Calculated properties

We ran AM05 on CrRh6Au (P4/mmm) and found that its density of states within about 0.2 eV of the Fermi energy is 1.049 states/eV per atom, its degree of spin polarisation around EF is 10.49 % and its largest single-site spin moment (m_max) is 0.600 μB.
We ran LDA on PbHgSSe (P2/m) and found that its density of states within about 0.2 eV of the Fermi energy is 0.262 states/eV per atom.
We ran GAM on Ca3Ga4Si2 (C2/m) (-2% uniaxial strain along [100]) and found that its density of states within about 0.2 eV of the Fermi energy is 0.328 states/eV per atom.
We ran r²SCAN on La2Ir3CuZn4 (P-4m2) (on the lattice of La2Ir3CuAl4) and found that its density of states within about 0.2 eV of the Fermi energy is 0.387 states/eV per atom.
When CrMoCN (P3m1) is calculated with GGA-PBEsol, the density of states within about 0.2 eV of the Fermi energy is 0.485 states/eV per atom and the mean carrier speed at the Fermi energy is 4.193 10⁵ m/s.
When VPt7 (Fm-3m) (at 4 GPa) is calculated with GGA-PBEsol, the density of states within about 0.2 eV of the Fermi energy is 1.385 states/eV per atom, the degree of spin polarisation around EF is 27.54 % and the largest single-site spin moment (m_max) is 1.194 μB.
We ran r2SCAN+D3(BJ) on Ge3TeSSe4 (P3m1) and found that its density of states within about 0.2 eV of the Fermi energy is 0.262 states/eV per atom.
We ran mBEEF on Sr2IrPt3In4 (P-4m2) (at 3 GPa) and found that its density of states within about 0.2 eV of the Fermi energy is 0.452 states/eV per atom.